Computed values

Crystal & System & Theory & Bond order (Wiberg) of the Ti–O linkage to the departing fragment & IAO charge on the central Ti atom [e] & IAO charge q(O) of the leaving atom [e] & WBI(Ti–O, forming) \\
\hline
transition state 1 in the aqueous-phase Ti–O scission of the TiO₂ model cluster Ti(OH)₃-OTi(OH)₃ by H₃PO₄ & 1 further explicit water, etchant at 1 mol/L, a path on which the metal first binds the new group; at this point: Ti-O forms & ωB97M-V/SMD//B3LYP-D4 & 0.87 & 1.53 & -0.72 & 0.06 \\